L10 PdNi in P4/mmm, (110) surface, 9.4 Å film by r2SCAN meta-GGA → near-Fermi-level density of states (DOS, window half-width ≈ 0.2 eV) 1.154 states/eV per atom, spin polarization near EF -78.38 %, largest atomic spin magnetic moment 1.069 μ_B
C40 niobium disilicide, (0001) slab, 4.4 Å thick layer by DFT (PBE) → near-Fermi-level density of states (DOS, window half-width ≈ 0.2 eV) 0.616 states/eV per atom
HfSn in R-3m, (11-20) surface, 9.6 Å film by DFT (PBE) → near-Fermi-level density of states (DOS, window half-width ≈ 0.2 eV) 0.761 states/eV per atom
TiLiO2 in I4_1/amd, no. 141, (100) slab, 4.1 Å thick layer by r2SCAN meta-GGA → near-Fermi-level density of states (DOS, window half-width ≈ 0.2 eV) 0.499 states/eV per atom
NbAs2 in C2/m, (100) surface, 16.2 Å film by DFT-LDA → near-Fermi-level density of states (DOS, window half-width ≈ 0.2 eV) 0.388 states/eV per atom
ε-hafnium(II) hydride, (100) slab, 6.9 Å thick layer by optB88-vdW → near-Fermi-level density of states (DOS, window half-width ≈ 0.2 eV) 0.325 states/eV per atom
HfVGe in I4/mmm by DFT (PBE) → near-Fermi-level density of states (DOS, window half-width ≈ 0.2 eV) 0.512 states/eV per atom
1T-titanium(IV) selenide in P-3m1, no. 164, sheet, 2L by DFT (PBEsol) → near-Fermi-level density of states (DOS, window half-width ≈ 0.2 eV) 0.289 states/eV per atom